Computed values

wurtzite AlN, Tc<sub>Al</sub>, charge state +2, S = 1, approximately C_3v symmetry by DD-PBE0 on HSE06 geometries -> integrated spin density summed over all Al sites 0.12 electrons, integrated spin density summed over all N sites 0.41 electrons, integrated spin density summed over all Tc sites 1.47 electrons